DFT results

We ran harmonic transition-state theory on RPBE//rev-vdW-DF2 on the dissociation of adsorbed C2H2 into adsorbed CHC and H on O-precovered Mo(110) (10.7 O atoms per nm²) (slab cell with a surface area of 1.12 nm²) (remark: the layer rearranges into a lower form than its reference; the layer has a lower arrangement that the search missed; the layer rearranges into a higher form than its reference, and a lower one may exist) and found that its log10 of the backward rate constant in s⁻¹ (300 °C, per site at unit coverages) is 4.9.

We ran harmonic transition-state theory on rev-vdW-DF2 on the reaction H2O* + Cl* → HCl* + OH* on Al-terminated Al3Ti(110) (remark: this method missed its lab check on barriers) and found that its log10 of the backward rate constant in s⁻¹ (300 °C, per site at unit coverages) is 10.5.

We ran harmonic transition-state theory on RPBE//rev-vdW-DF2 on the reaction CNH2* → NH2* + C* on Si-terminated TiSi(210) (axes b < c < a) (remark: the surface itself rearranges) and found that its log10 of the backward rate constant in s⁻¹ (300 °C, per site at unit coverages) is 1.6.

We ran harmonic transition-state theory on optB88-vdW//rev-vdW-DF2 on NbBr2_ads → NbBr_ads + Br_ads on silicon-terminated NbSi2(10-12) (remark: the same calculation in rev-vdW-DF2 missed its lab check on barriers) and found that its log10 of the backward rate constant in s⁻¹ (300 °C, per site at unit coverages) is 9.1.

We ran harmonic transition-state theory on r²SCAN+rVV10//rev-vdW-DF2 on the dissociation of adsorbed SiH4 into adsorbed SiH3 and H on Cl-precovered Rh(111) (4.0 Cl atoms per nm²) (slab cell with a surface area of 1.01 nm²) (remark: the same calculation in rev-vdW-DF2 missed its lab check on clean surfaces' barriers; an adsorbed state may be short-lived; no saddle was found on the path; the slab's lower magnetic state isn't used; further bonds break past the saddle) and found that its log10 of the backward rate constant in s⁻¹ (300 °C, per site at unit coverages) is -5.1.

We ran harmonic transition-state theory on optB88-vdW//rev-vdW-DF2 on the elementary step H2O* + O* → 2OH* on CoSi(100) with mixed Co/Si termination (remark: the same calculation in rev-vdW-DF2 missed its lab check on barriers) and found that its log10 of the backward rate constant in s⁻¹ (300 °C, per site at unit coverages) is 8.0.

We ran harmonic transition-state theory on RPBE//rev-vdW-DF2 on the surface reaction RuCl(CO)(a) → RuCl(a) + CO(a) on Al-terminated RuAl(100) with I preadsorbed at 5.6 atoms nm⁻² (slab cell with a surface area of 1.07 nm²) (remark: the surface itself rearranges; the barrier may be too high, as the path starts above the reactants' lowest state; the saddle has no imaginary mode on a rigid slab) and found that its log10 of the backward rate constant in s⁻¹ (300 °C, per site at unit coverages) is 5.7.

When SiH2Br2* → SiHBr2* + H* on the Si-terminated C54-TiSi2(111) surface is calculated with harmonic transition-state theory on RPBE//rev-vdW-DF2 (remark: no saddle, as the path falls straight to the products), the log10 of the backward rate constant in s⁻¹ (300 °C, per site at unit coverages) is 8.7 and the log10 of the reaction probability per collision from the gas (300 °C) is -6.5.

When the reaction SiI3CH2CHCH2* → CH2CHCH2* + SiI3* on Si-terminated PtSi(011) (axes b < a < c) is calculated with harmonic transition-state theory on RPBE//rev-vdW-DF2 (remark: a pose with a barely broken bond is lower; a much lower path may exist; only an estimate, as no saddle converged), the log10 of the backward rate constant in s⁻¹ (300 °C, per site at unit coverages) is -3.3.

When the reaction SiI3N(C(CH3)(NCH(CH3)2))(CH(CH3)2)* → iPr-amd* + SiI3* on Ni-terminated δ-Ni2Si(100) (axes b < a < c) (iPr-amd: N,N'-diisopropylacetamidinate) is calculated with harmonic transition-state theory on optB88-vdW//rev-vdW-DF2 (remark: the same calculation in rev-vdW-DF2 missed its lab check on barriers; the path may rise further; only an estimate, as no saddle converged; further bonds break past the saddle), the log10 of the backward rate constant in s⁻¹ (300 °C, per site at unit coverages) is -5.3 and the log10 of the reaction probability per collision from the gas (300 °C) is 0.0.

We ran harmonic transition-state theory on optB88-vdW//rev-vdW-DF2 on the splitting of molecularly adsorbed Cl2 into 2 Cl adatoms on the Si-terminated IrSi(011) facet (axes ordered b < a < c) (remark: the same calculation in rev-vdW-DF2 missed its lab check on barriers; no saddle, as the path falls straight to the products; a reactant or product has no intact minimum) and found that its log10 of the backward rate constant in s⁻¹ (300 °C, per site at unit coverages) is -15.8.

When AlH(CH3)2I* + TiI3* -> Ti(CH3)I3* + AlH(CH3)I* on γ-TiAl(110) with Al termination is calculated with harmonic transition-state theory on optB88-vdW//rev-vdW-DF2 (remark: the same calculation in rev-vdW-DF2 missed its lab check on barriers; only an estimate, as no saddle converged), the log10 of the backward rate constant in s⁻¹ (300 °C, per site at unit coverages) is 9.4.

When Co(CH2CHCH2)* → Co(CH2CHCH)* + H* on Al/Co-terminated CoAl(110) is calculated with harmonic transition-state theory on r²SCAN+rVV10//rev-vdW-DF2 (remark: the same calculation in rev-vdW-DF2 missed its lab check on barriers; the energy of spin polarization is rev-vdW-DF2's; may be too high, as its change with spin is borrowed; the slab's lower magnetic state isn't used), the log10 of the backward rate constant in s⁻¹ (300 °C, per site at unit coverages) is 9.3.

We ran harmonic transition-state theory on RPBE//rev-vdW-DF2 on the reaction RuCp2* → Ru(Cp)* + (Cp)* on Ru/Si-terminated CsCl-type RuSi(110) (remark: the saddle is mainly another motion than the bond's breaking) and found that its log10 of the backward rate constant in s⁻¹ (300 °C, per site at unit coverages) is -9.0 and its log10 of the reaction probability per collision from the gas (300 °C) is -29.6.

When Si3H8_ads → SiH3SiH2SiH2_ads + H_ads on silicon-terminated Mo3Si(110) is calculated with harmonic transition-state theory on rev-vdW-DF2 (remark: this method missed its lab check on barriers; an adsorbate has partly split; it probably has a faster way to split), the log10 of the backward rate constant in s⁻¹ (300 °C, per site at unit coverages) is 11.5.

When the elementary step PH2* → PH* + H* on Si-terminated MoSi2(10-11) (hexagonal phase) is calculated with harmonic transition-state theory on optB88-vdW//rev-vdW-DF2 (remark: the same calculation in rev-vdW-DF2 missed its lab check on barriers; the saddle is mainly another motion than the bond's breaking), the log10 of the backward rate constant in s⁻¹ (300 °C, per site at unit coverages) is 7.2.

We ran harmonic transition-state theory on r²SCAN+rVV10//rev-vdW-DF2 on the reaction HCl* + O* → OH* + Cl* on Sc/Si-terminated ScSi(010) (axes c < a < b) (remark: the same calculation in rev-vdW-DF2 missed its lab check on barriers; the program warned about an electronic state; only an estimate, as no saddle converged; a reactant or product has no intact minimum) and found that its log10 of the backward rate constant in s⁻¹ (300 °C, per site at unit coverages) is -9.6.

We ran harmonic transition-state theory on RPBE//rev-vdW-DF2 on CH3C(CH3)NH_ads → CH3C(CH3)N_ads + H_ads on aluminum-terminated Al3Ta(110) (remark: a structure isn't fully relaxed; the program warned about an electronic state; a lower minimum than the products' lies just after the saddle) and found that its log10 of the backward rate constant in s⁻¹ (300 °C, per site at unit coverages) is 1.5.

We ran harmonic transition-state theory on RPBE//rev-vdW-DF2 on Al(CH3)3_ads + RuCl2(CO)3_ads → Al(CH3)3Cl_ads + RuCl(CO)3_ads over Ru(0001) (remark: a bond is so stretched that an adsorbate may be little more than its pieces; only an estimate, as no saddle converged; further bonds break past the saddle) and found that its log10 of the backward rate constant in s⁻¹ (300 °C, per site at unit coverages) is 0.2.

When CH3C(CH2)NH2* → CH2C(CH2)NH2* + H* on the Mo/N-terminated β-Mo2N(001) surface is calculated with harmonic transition-state theory on r²SCAN+rVV10//rev-vdW-DF2 (remark: the same calculation in rev-vdW-DF2 missed its lab check on barriers; the program warned about an electronic state), the log10 of the backward rate constant in s⁻¹ (300 °C, per site at unit coverages) is 4.1.

We ran harmonic transition-state theory on optB88-vdW//rev-vdW-DF2 on the reaction Al(C2H5)2* + RhF6* → Al(C2H5)2F* + RhF5* on Al/Rh-terminated RhAl(110) (remark: the same calculation in rev-vdW-DF2 missed its lab check on barriers; only an estimate, as no saddle converged) and found that its log10 of the backward rate constant in s⁻¹ (300 °C, per site at unit coverages) is -25.0.

We ran harmonic transition-state theory on RPBE//rev-vdW-DF2 on SiI4* → SiI3* + I* on Ni/Si-terminated NiSi(111) (remark: the saddle is mainly another motion than the bond's breaking) and found that its log10 of the backward rate constant in s⁻¹ (300 °C, per site at unit coverages) is -2.3 and its log10 of the reaction probability per collision from the gas (300 °C) is -8.2.

When the reaction SiCl2F2* → SiCl2F* + F* on Si-terminated NiSi2(111) is calculated with harmonic transition-state theory on RPBE//rev-vdW-DF2 (remark: DFT didn't follow the whole path), the log10 of the backward rate constant in s⁻¹ (300 °C, per site at unit coverages) is -3.1 and the log10 of the reaction probability per collision from the gas (300 °C) is -16.5.

We ran harmonic transition-state theory on RPBE//rev-vdW-DF2 on CH3CH(CH3)CH3* → CH3CH(CH2)CH3* + H* on Al/Ni-terminated NiAl(110) and found that its log10 of the backward rate constant in s⁻¹ (300 °C, per site at unit coverages) is 8.2 and its log10 of the reaction probability per collision from the gas (300 °C) is -18.2.